Simulation summary

Compound  Space group  Method  Calculated band-gap energy [eV]
ordered CaS0.75Se0.25  #123  HSE06  3.24